crystal & symmetry & functional & n(Pd 4d) per atom summed over filled states & palladium 4d band centre (filled states only, Fermi level at zero) [eV] & n(Cu 3d) per atom summed over filled states & copper 3d band centre (filled states only, Fermi level at zero) [eV] & n(Ga 4s) per atom summed over filled states & gallium 4s band centre (filled states only, Fermi level at zero) [eV] \\
\hline
PdCu2Ga3 & Pmc2_1, no. 26 & DFT-r2SCAN & 9.3 & -3.76 & 9.7 & -3.62 & 1.2 & -6.61 \\